Hf2TaSe6 in C2/m by rVV10 → incompressibility 37 GPa